DFT-LDA predicts that MgAl2SnO6 in R32, no. 155 (at 8 GPa) has a mean electron effective mass of 0.35 electron masses.

Stillinger-Weber (force field) gives Cd6S3Se2Te in P31m a shear modulus (Hill average) of 33.02 GPa, a Young's modulus (Hill average) of 82.57 GPa, an elastic constant C11 of 101.0 GPa, an elastic constant C12 of 34.42 GPa, an elastic constant C13 of 29.98 GPa and an elastic constant C33 of 105.4 GPa.

PBE+U predicts that V6AgO15 in Cm, no. 8 has a lattice constant a of 15.87 Å, a lattice constant b of 3.661 Å, a lattice constant c of 10.29 Å and a β of the conventional cell of 111.6 °.

RPBE predicts that Cs3LuBr6 in Fm-3m (at 0.5 GPa) has a mean electron effective mass of 0.36 electron masses.

r²SCAN gives TaTiSi2 in Cmmm, no. 65 a lowest optical phonon at the zone centre (negative if imaginary) of 39.73 cm⁻¹.

PET-MAD-S 1.6+D3(BJ) (machine-learned potential) predicts that NaYF4 in R-3m, no. 166 has a lowest optical phonon at the zone centre (negative if imaginary) of 116.5 cm⁻¹.

PET-MAD-S 1.6+D3(BJ) (machine-learned potential) predicts that ordered Hg0.5Zn0.5S in R3m, no. 160 (at 4 GPa) has a lowest optical phonon at the zone centre (negative if imaginary) of 18.81 cm⁻¹.

r2SCAN+rVV10 gives AlNbAs2I2 in P2/m, no. 10 a calculated band gap of 0.00 eV.

GGA-PBEsol gives Sr2SnMnO6 in P-3m1 (remark: not the ground state) a bulk modulus of 72 GPa.

GGA-PBE predicts that Co10B4CTe in I422 (-2% biaxial strain in the (001) plane) has a lattice constant a of 5.256 Å, a lattice constant c of 10.65 Å, a density of 8.718 g/cm³, a mean distance to the nearest neighbour of 2.032 Å, a shortest distance from C to its first shell of neighbours of 2.078 Å and a longest distance from C to its first shell of neighbours of 2.078 Å.

GFN1-xTB (tight binding) gives Co3PtSi4 in R3, no. 146 a lowest optical phonon at the zone centre (negative if imaginary) of 92.77 cm⁻¹.

r²SCAN gives Ta3VO10 in Amm2, no. 38 a formation energy of -2.85 eV per atom.

GGA-PBEsol gives BIn2N3 in P3m1, no. 156 a density of 6.385 g/cm³, a mean distance to the nearest neighbour of 1.852 Å, a lattice constant a of 3.241 Å, a lattice constant c of 8.074 Å and a mean distance from the In site to its 4 nearest neighbours of 2.100 Å.

GGA-PBEsol predicts that CuAl2 in Fm-3m, no. 225 (on the lattice of PtAl2) has a mean distance to the nearest neighbour of 2.553 Å and a mean distance from the Cu site to its 8 nearest neighbours of 2.553 Å.

DFT-LDA gives Pb3NSb in Pm-3m a calculated band gap of 0.00 eV.

GGA-PBEsol gives ordered Ta0.75Nb0.25C in I4/mmm, no. 139 (-1.5% uniaxial strain along [100]) a volume of 10.8 Å³ per atom.